DFT results

AlInS₃ (space group R3c, #161), biaxially strained by -1% in the (0001) plane by PBE0@PBE -> calculated minimum vertical band gap 3.534 eV